Calculations on tetragonal LaRh2Sn2 (No. 129) with PBEsol + SOC yield an a-axis resistivity at 300 K of 36 micro-ohm cm and an electrical resistivity along the c axis at 300 K of 130 micro-ohm cm. With DFT-r2SCAN, we obtain for WC-type molybdenum phosphide an a-axis resistivity at 300 K of 12 micro-ohm cm and an electrical resistivity along the c axis at 300 K of 9.1 micro-ohm cm. With DFT-r2SCAN, we obtain for SrCaNi2In4 (Amm2) an a-axis resistivity at 300 K of 14 micro-ohm cm, a ρ_b(300 K) of 19 micro-ohm cm and an electrical resistivity along the c axis at 300 K of 32 micro-ohm cm. With DFT-r2SCAN, we obtain for tetragonal CuInPt2 (No. 123) an a-axis resistivity at 300 K of 9.0 micro-ohm cm and an electrical resistivity along the c axis at 300 K of 5.2 micro-ohm cm. Calculations on hexagonal CaGa2 (No. 194) with DFT-r2SCAN yield an a-axis resistivity at 300 K of 26 micro-ohm cm and an electrical resistivity along the c axis at 300 K of 55 micro-ohm cm. With DFT-PBEsol, we obtain for orthorhombic B4Mn2W (No. 71) an a-axis resistivity at 300 K of 11 micro-ohm cm, a ρ_b(300 K) of 10 micro-ohm cm and an electrical resistivity along the c axis at 300 K of 18 micro-ohm cm. With DFT-r2SCAN, we obtain for AlB2-type BaGa2 an a-axis resistivity at 300 K of 64 micro-ohm cm and an electrical resistivity along the c axis at 300 K of 210 micro-ohm cm. With PBEsol + SOC, we obtain for trigonal AuGe2PtSc2 (No. 156) an a-axis resistivity at 300 K of 24 micro-ohm cm and an electrical resistivity along the c axis at 300 K of 41 micro-ohm cm.